Calculated properties

Formula  Symmetry  Method  Result
Br6 Gd1 Sb1  C2  r2SCAN+rVV10  exfoliation energy (E_exf) 10.6 meV/Å²
gallium sulfide (Ga₂S₃)  R-3m  r2SCAN+rVV10  exfoliation energy (E_exf) 18.2 meV/Å²
4Hb-TaSe₂  P6₃/mmc  r2SCAN+rVV10  exfoliation energy (E_exf) 24.45 meV/Å²
Mo1 O12 Te3 Y2  Pnma  r2SCAN+rVV10  exfoliation energy (E_exf) 38.6 meV/Å²; non-dispersion part of the exfoliation energy 19.3 meV/Å²